Q: What does r2SCAN+SOC give for Sb substituting for Sn in Zr5Sn3 [P63/mcm] (1 in 12)?
A: The average DOS within approximately ±0.4 eV of the Fermi level is 0.604 states/eV per atom.

Task: estimate the r2SCAN meta-GGA result for Y4FeZn3 [P4/mmm].
Answer: average DOS within approximately ±0.4 eV of the Fermi level 0.929 states/eV per atom, spin polarization P close to the Fermi level -26.21 % and largest atomic spin magnetic moment 2.824 Bohr magnetons

Q: What does HSE06 hybrid DFT give for Au_Mo in MoAl5 [P6_322] (site fraction 1/8)?
A: The average DOS within approximately ±0.4 eV of the Fermi level is 0.185 states/eV per atom.

Q: What does r2SCAN+rVV10 give for TaNbCo5Ni [P4/mmm] (remark: doubtful: a missing or small moment may come from starting with too little spin, or none)?
A: The average DOS within approximately ±0.4 eV of the Fermi level is 0.780 states/eV per atom.

Task: estimate the r2SCAN+rVV10 result for Ca2LaCu4Ga2 [C2/m].
Answer: average DOS within approximately ±0.4 eV of the Fermi level 0.543 states/eV per atom

Q: What does DFT (PBEsol) give for I_Te in Cu3NiTe4 [P-43m] (site fraction 1/16)?
A: The average DOS within approximately ±0.4 eV of the Fermi level is 0.698 states/eV per atom.

Task: estimate the PBEsol+D3(BJ) result for Al substituting for S (3-fold site) in Sb2AsS2 [C2/m] (8.33% Al).
Answer: average DOS within approximately ±0.4 eV of the Fermi level 0.198 states/eV per atom

Task: estimate the r2SCAN meta-GGA result for Ti2VCN2 [I4mm].
Answer: average DOS within approximately ±0.4 eV of the Fermi level 0.471 states/eV per atom

Task: estimate the DFT (PBEsol) result for WSi [P4/nmm].
Answer: average DOS within approximately ±0.4 eV of the Fermi level 0.277 states/eV per atom

Task: estimate the r2SCAN meta-GGA result for TiVMo2N4 [P-6m2].
Answer: average DOS within approximately ±0.4 eV of the Fermi level 0.389 states/eV per atom

Q: What does r2SCAN meta-GGA give for Bi_Ti in Ti3Ni4 [R-3] (site fraction 1/12) (remark: doubtful: the cells may differ in a second way, such as a distortion that only some of them made, so their differences needn't come from the stated change)?
A: The average DOS within approximately ±0.4 eV of the Fermi level is 0.669 states/eV per atom.

Q: What does r2SCAN meta-GGA give for a neutral Cu interstitial in Sc5SbBi4 [Immm] (30-atom cell)?
A: The average DOS within approximately ±0.4 eV of the Fermi level is 0.217 states/eV per atom.

Task: estimate the r2SCAN+rVV10 result for Hf_Ti (next to 4 Co, 4 Mo and 6 Ti) in Ti4MoCo3 [P4/mmm] (site fraction 1/16).
Answer: average DOS within approximately ±0.4 eV of the Fermi level 0.947 states/eV per atom

Task: estimate the DFT (PBEsol) result for Zn_Ge (q = 0) (4-fold site) in Ba2ZnGa4Ge3 [P-4m2] (supercell of 30 atoms).
Answer: average DOS within approximately ±0.4 eV of the Fermi level 0.306 states/eV per atom

Q: What does HSE06 hybrid DFT give for a neutral C-on-Ge antisite (site 2 of 5) in Sn3Si5C3Ge5 [Pm] (32-atom cell)?
A: The average DOS within approximately ±0.4 eV of the Fermi level is 0.069 states/eV per atom.

Q: What does r2SCAN meta-GGA give for Ti_Co (q = 0) in Ti3Mo2Co [P4/mmm] (supercell of 24 atoms) (remark: doubtful)?
A: The average DOS within approximately ±0.4 eV of the Fermi level is 1.085 states/eV per atom, the spin polarization P close to the Fermi level is -1.81 % and the largest atomic spin magnetic moment is 1.149 Bohr magnetons.

Q: What does r2SCAN meta-GGA give for Al_Nb in D022 NbPd3 (site fraction 1/9)?
A: The average DOS within approximately ±0.4 eV of the Fermi level is 0.453 states/eV per atom.

Task: estimate the DFT (PBEsol) result for Vac_As (q = 0) in Ba4AsSe2 [P2_1/m] (supercell of 28 atoms).
Answer: average DOS within approximately ±0.4 eV of the Fermi level 0.702 states/eV per atom

Q: What does HISS give for TaIrSi [Pnma]?
A: The average DOS within approximately ±0.4 eV of the Fermi level is 0.150 states/eV per atom.

Task: estimate the r2SCAN meta-GGA result for As_Sn (site 2 of 4) in Au5GaSn4 [P1] (site fraction 1/12).
Answer: average DOS within approximately ±0.4 eV of the Fermi level 0.380 states/eV per atom

Task: estimate the r2SCAN meta-GGA result for ZrPd5Ag2 [I4/mmm].
Answer: average DOS within approximately ±0.4 eV of the Fermi level 0.339 states/eV per atom

Q: What does optB86b-vdW give for orthorhombic copper germanium selenide [Imm2]?
A: The average DOS within approximately ±0.4 eV of the Fermi level is 0.201 states/eV per atom.

Q: What does DFT (PBEsol) give for Pt_Pd in Sr2Pd2Ag [P4/mbm] (site fraction 1/12)?
A: The average DOS within approximately ±0.4 eV of the Fermi level is 0.445 states/eV per atom.

Task: estimate the DFT (PBEsol) result for Sb substituting for Si in PtGaSi [F-43m] (1 in 8).
Answer: average DOS within approximately ±0.4 eV of the Fermi level 0.292 states/eV per atom

Q: What does r2SCAN-L give for TiFe2Co5 [I4/mmm] (remark: doubtful)?
A: The average DOS within approximately ±0.4 eV of the Fermi level is 0.847 states/eV per atom, the spin polarization P close to the Fermi level is -44.90 % and the largest atomic spin magnetic moment is 2.697 Bohr magnetons.

Task: estimate the r2SCAN+rVV10 result for Va_Fe (q = 0) (site 3 of 3) in V3Fe3Al2 [R3m] (supercell of 32 atoms) (remark: doubtful).
Answer: average DOS within approximately ±0.4 eV of the Fermi level 0.477 states/eV per atom, spin polarization P close to the Fermi level -26.46 %, total spin moment per cell 13.75 Bohr magnetons and largest atomic spin magnetic moment 1.853 Bohr magnetons

Task: estimate the TM result for Pt_Rh in Rh2PdSb [I4/mmm] (site fraction 1/16).
Answer: average DOS within approximately ±0.4 eV of the Fermi level 0.919 states/eV per atom

Task: estimate the DFT (PBEsol) result for Hf24Ga6SiC17 [P31m].
Answer: average DOS within approximately ±0.4 eV of the Fermi level 0.222 states/eV per atom

Task: estimate the r2SCAN meta-GGA result for a neutral Sn vacancy in Zr6PdSn2 [P31m] (27-atom cell).
Answer: average DOS within approximately ±0.4 eV of the Fermi level 0.977 states/eV per atom

Task: estimate the r2SCAN meta-GGA result for Fe substituting for Nb (4-fold site) in Nb3Si2 [P4/mbm] (8.33% Fe).
Answer: average DOS within approximately ±0.4 eV of the Fermi level 0.481 states/eV per atom, spin polarization P close to the Fermi level -14.72 %, total spin moment per cell 3.095 Bohr magnetons and largest atomic spin magnetic moment 2.976 Bohr magnetons

Task: estimate the rev-vdW-DF2 result for Nb_Ti (q = 0) (site 1 of 4) in HfTi4NbN6 [P4mm] (supercell of 48 atoms).
Answer: average DOS within approximately ±0.4 eV of the Fermi level 0.406 states/eV per atom

Task: estimate the HSE06 hybrid DFT result for Al_Co (q = 0) in CoAl11 [P-3m1] (supercell of 48 atoms).
Answer: average DOS within approximately ±0.4 eV of the Fermi level 0.349 states/eV per atom, spin polarization P close to the Fermi level 1.15 % and largest atomic spin magnetic moment 1.287 Bohr magnetons